DFT results

Q: What does r²SCAN+rVV10 give for a Zn substitutional on Mn in Mn₂VPO₇ (space group Cm, no. 8) (substituted fraction x = 1/8) (remark: doubtful: it includes the strain energy of another functional's geometry)?
A: The substitution energy E_sub is 1.08 eV.